First-principles data

Task: estimate the HSE06 result for AgPtBr5 (P-1).
Answer: calculated minimum vertical gap between the valence and conduction bands 1.51 eV

Task: estimate the r2SCAN result for NaAgO2 (C2/c).
Answer: calculated minimum vertical gap between the valence and conduction bands 1.02 eV

Q: What does HSE06 give for Rb2Pt3S4 (Fddd)?
A: The calculated minimum vertical gap between the valence and conduction bands is 2.71 eV.

Task: estimate the PBE result for CsInI4 (I4_1).
Answer: calculated minimum vertical gap between the valence and conduction bands 2.77 eV